DFT results

Formula & Case & Method & Remark & Result \\
\hline
MeSO3H adsorbed on amorphous HfO2 with 6.7 OH per nm² & coverage 0.84 per nm², intact & r²SCAN+rVV10 & not checked against measurements; one small patch, and a learned potential made the glass; at best metastable, as a reacted form is lower in r2SCAN+rVV10 & adsorption energy, defined as E(adsorbate/surface) − E(surface) − E(free adsorbate) -1.21 eV \\
reduced-density amorphous InGaZnO$_{4}$ (ρ = 4.75 g cm⁻³) & O atom (bonded to 1 In, 1 Ga and 1 Zn; 3.78 Å from the defect) at an O vacancy (charge +2; the missing O was bonded to 3 In; nearest metals In at 2.2 Å, In at 2.3 Å, In at 2.6 Å, Ga at 3.3 Å and Zn at 3.7 Å) & LAK on r²SCAN geometries & such values missed their lab check; a learned potential made the glass; includes a lasting rearrangement of the glass & ¹⁷O QCC (C_Q) 3.57 MHz \\
clean Ru(0001) & reaction AlMe3 → C3H8Al* + H* (by C-H scission; AlMe3 = trimethylaluminium) at a full inhibitor layer of bis(dimethylamino)dimethylsilane (bound by SiMe2(NMe2)2 → SiC6H17N2* + ½ H2; 1.9 per nm²), 1.57 nm² cell & r²SCAN+rVV10 & not checked against measurements; an unconfirmed saddle; other bonds change too; the inhibitors move aside, over an unknown barrier & ΔE$_{TS}$ (vs. separated reactants) -0.97 eV; activation barrier relative to the adsorbed state 0.16 eV; E$_{TS}$(inhibited) − E$_{TS}$(uninhibited), each at its best site 0.75 eV \\
bare Mo(110) & surface Mo atom (bonded to 10 Mo, and to C and 2 O of the adsorbate; 0.1 Å above the adsorbate-free surface's top heavy atom) beside intact adsorbed CO2, coverage 0.89 per nm² & RPBE ΔSCF on r²SCAN+rVV10 geometries & at best metastable, as a reacted form is lower & E$_{B}$(Mo 3d5/2) (E$_{F}$ = 0, calibrated to one experimental line) 227.92 eV; Mo 3d5/2 binding energy shift relative to the substrate peak 0.02 eV \\